When a peroxide-type STH defect (q = +2) in a-InGaZnO4 (low density, 5.24 g cm⁻³) (on atoms within a few Å of an O site at the top of the valence band, originally bonded to Ga at 1.88 Å, Zn at 1.94 Å, In at 2.01 Å) is calculated with DFT (r2SCAN) (remark: a learned potential made the glass; not checked against measurements, and a related check on crystals missed; one site in one model; the holes would rather be in the valence band), the (0/2+) defect level below the bottom of the conduction band is 1.64 eV and the (0/2+) defect level above the top of the valence band is -0.37 eV.